DFT results

Formula & Functional & Remark & Result \\
\hline
gas-phase dissociative electron attachment e⁻ + SiH2(NHMe2) → SiH2⁻ + HNMe2 & r²SCAN-D4//ωB97X-D3(BJ) & not checked against measurements & 0 K thermochemical threshold energy 0.16 eV \\
a single Ru adatom on Cu(111) with Zr in a quarter of its top layer & transition-state theory on r²SCAN+rVV10 & not checked against measurements; the adatom is metastable, as it's lower once it enters or rearranges the surface; the added element's arrangement is assumed; the prefactor is assumed, and may be tenfold off & adatom-surface atom exchange rate per path at 25 °C 0.70 s⁻¹; adatom-surface atom exchange rate per path at 100 °C 220 s⁻¹; adatom-surface atom exchange rate per path at 250 °C 160000 s⁻¹; adatom-surface atom exchange rate per path at 400 °C 6.1e+06 s⁻¹ \\